Task: estimate the SCAN result for the CdV$_2$O$_6$(010) surface [C2/m] (5.4 Å thick film) (remark: doubtful: it includes the strain energy of another functional's geometry).
Answer: surface energy 0.51 J/m²

Q: What does BLYP give for a Sn$_{In}$ center in delafossite CuInO$_2$ [R-3m] (site fraction 1/7)?
A: The computed energy gap between occupied and unoccupied states is 0.000 eV.

Q: What does GGA-PBE give for RbLiO [Pnma]?
A: The formation energy is -1.38 eV/atom.

Task: estimate the r²SCAN result for a S$_{P}$ center (site 1 of 2) in Al$_6$P$_5$N [P31m] (site fraction 1/15) (remark: doubtful).
Answer: substitutional energy 0.14 eV

Task: estimate the DFT-LDA result for the Ca$_2$N(11-20) surface [R-3m] (5.3 Å thick film) (remark: doubtful: it includes the strain energy of another functional's geometry).
Answer: surface energy 1.01 J/m²

Task: estimate the MACE-MPA-0 (machine-learned potential) result for the Hg$_2$AsI(11-20) surface [R3m] (4.4 Å thick film).
Answer: surface energy 0.03 J/m²

Task: estimate the PET-OMat-S (machine-learned potential) result for a Ga$_{Al}$ center (site 1 of 4) in Al$_4$HfZrC$_5$ [Cm] (site fraction 1/12).
Answer: substitutional energy 1.24 eV

Task: estimate the PBE+D3(BJ) result for a sheet of alpha-SnO [P4/nmm] (3 layers).
Answer: cleavage energy E$_{cl}$ 0.59 J/m²

Q: What does GGA-PBEsol give for the Ag(0001) surface [R-3m] (21.3 Å thick film)?
A: The surface energy is 0.99 J/m².
In experiments on Ag (Fm-3m), the mean surface energy is 1.14 J/m² (crystal-vapour).

Q: What does GGA-PBEsol give for a Si$_{C}$ center (site 3 of 3) in Ta$_2$Nb$_4$C$_3$N$_3$ [P3m1] (doped with 11.1% silicon)?
A: The near-Fermi-level density of states (DOS, window half-width ≈ 0.4 eV) is 0.381 states/eV per atom.

Q: What does optB88-vdW give for the Ta$_2$NbC$_3$(100) surface [C2/m] (13.3 Å thick film)?
A: The computed bandgap is 0.00 eV.

Q: What does DFT-LDA give for CoPAs$_2$Cl$_2$ [C2]?
A: The magnetic moment per atom is 0.17 Bohr magnetons per atom.

Q: What does GGA-PBEsol give for a Fe$_{As}$[0] center in Li$_2$Fe$_2$PAs [P4mm] (supercell size: 24 atoms, reference: pure elements)?
A: The E$_f$ is 3.54 eV.

Q: What does PBE+D3 give for hexagonal GaTe [P63/mmc] (remark: doubtful: it includes the strain energy of another functional's geometry)?
A: The formation energy is -0.36 eV/atom.
Experimentally, GaTe (C2/m) has a formation enthalpy of -78.8 kJ/mol (298 K, calorimetry).

Q: What does PBE+D2 give for a two-dimensional (2D) nanosheet of 1T-TiSe$_2$ (1L)?
A: The cleavage energy E$_{cl}$ is 0.32 J/m².

Q: What does GGA-PBE give for a V$_{N}$[0] center in TaMoN$_2$ [P-3m1] (supercell of 36 atoms)?
A: The near-Fermi-level density of states (DOS, window half-width ≈ 0.4 eV) is 0.405 states/eV per atom.

Task: estimate the GGA-PBE result for the zinc-blende HgSe(110) surface [F-43m] (6.6 Å thick film).
Answer: mean nearest-neighbour distance 2.653 Å, geometric slab thickness excluding atomic radii 4.747 Å and shortest interatomic distance d$_{min}$ 2.634 Å

Q: What does DFT-LDA give for Pb substituting for Ga in GaP [P3m1] (1 in 18) (remark: doubtful)?
A: The total magnetic moment per cell is 0.445 μ_B and the maximum local spin moment is 0.054 μ_B.

Q: What does GGA-PBEsol give for the (10-10) surface of ZrNiAl [P-62m] (11.8 Å film)?
A: The near-Fermi-level density of states (DOS, window half-width ≈ 0.2 eV) is 0.691 states/eV per atom.

Q: What does PET-OMAD-S (machine-learned potential) give for Hf$_3$Ti$_3$Mo$_2$N$_4$ [C2]?
A: The transverse elastic wave velocity in the polycrystal is 2.950 km/s and the elastic-constant Debye temperature T$_D$ is 414.5 K.

Q: What does GGA-PBE give for the (11-20) surface of CuPt-ordered InAlP2 [R3m] (4.0 Å film)?
A: The electron affinity (EA) is 3.66 eV.

Task: estimate the r²SCAN+D3(BJ) result for the ordered Mg$_{0.25}$Cd$_{0.75}$O(010) surface [Amm2] (13.0 Å thick film) (remark: doubtful: the cells may differ in a second way, such as a distortion that only some of them made, so their differences needn't come from the stated change).
Answer: ionization potential 5.63 eV

Q: What does PW91 give for the Li$_3$PS$_4$(100) surface [I-42m] (5.5 Å thick film)?
A: The electron affinity (EA) is 3.00 eV.

Task: estimate the r²SCAN result for ScInSi$_2$O$_7$ [C2].
Answer: computed bandgap 4.09 eV